YNiNbO₅ (space group Pbam)
functional: r2SCAN+U
theoretical density: 5.50 g cm⁻³
signed distance to the hull of all other phases (positive above): 117 meV atom⁻¹

CsMn₄AsS₃ (space group P4₂/m)
functional: HSE06
enthalpy of formation: -1.0 eV atom⁻¹

Zn₂Al₂O₅ (space group Pmc2₁)
functional: r²SCAN
theoretical density: 4.97 g cm⁻³
signed distance to the hull of all other phases (positive above): 52 meV atom⁻¹
cohesion energy: 5.27 eV atom⁻¹

LiCuFeNbO₅ (space group C2)
functional: r²SCAN
V/N: 12 A^3/atom

ZrWMoO₇ (space group P1̄)
functional: r2SCAN+rVV10
V/N: 12 A^3/atom

Cs₄Sb₂IBr₂Cl₉ (space group I4̄m2)
functional: r²SCAN
computed electronic band gap: 0.2 eV

Nb₃As₄ (space group C2/m)
functional: the learned potential PET-MAD, at its own relaxed structure and not DFT's
volume V after geometry optimisation with a machine-learned force field: 19.73 A^3/atom
MLFF-predicted E_form after MLFF relaxation: -0.602 eV atom⁻¹
ML-potential decomposition energy (negative if stable, all structures relaxed with the same potential): 115 meV atom⁻¹

Ta2MnCo3 (space group P63/mmc), (21-30) surface
functional: r2SCAN+rVV10
work function Φ: 4.3 eV

Co2MnO5(OH) (space group Pmn21)
functional: r²SCAN
theoretical density: 5.59 g cm⁻³
signed distance to the hull of all other phases (positive above): 47 meV atom⁻¹
cohesion energy: 4.60 eV atom⁻¹

Sr₂RuIO₆ (space group Pmn2₁)
functional: r²SCAN
magnetization M: 0.0 μB per atom

AgScF₆ (space group Fm3̄m), (111)-oriented surface
functional: r²SCAN
remark: may be polar
surface formation energy: 0.6 J m⁻²

SbAsSe4 (space group Cm)
functional: r2SCAN+rVV10
enthalpy of formation: -0.1 eV atom⁻¹